DFT results

Calculations on the reactant adduct in the vapor-phase protolysis step WO(NH2)2F2 + NH3 → WO(NH2)3F + HF (multiplicity = 1) with ωB97X-D3(BJ) yield a H-F distance (bond that the reaction forms) of 2.38 Å and a H-F Mayer bond order (bond that the reaction forms) of 0.00. With ωB97X-D3(BJ), we obtain for the reactant complex of the gas-phase protolysis SiF4 + (CH3)3CNH2 → SiF3NHC(CH3)3 + HF (singlet) a H-F distance (bond that the reaction forms) of 2.34 Å and a H-F Mayer bond order (bond that the reaction forms) of 0.00. Calculations on the reactant adduct in the vapor-phase protolysis step Ti(NH2)2F2 + NH3 → Ti(NH2)3F + HF (multiplicity = 1) with ωB97X-D3(BJ) yield a H-F distance (bond that the reaction forms) of 2.47 Å and a H-F Mayer bond order (bond that the reaction forms) of 0.00. Calculations on the product complex for the gas-phase protonolysis reaction InHF2 + H2 → InH2F + HF (multiplicity = 1) with ωB97X-D3(BJ) yield a H-F distance (bond that the reaction forms) of 1.02 Å and a H-F Mayer bond order (bond that the reaction forms) of 0.70.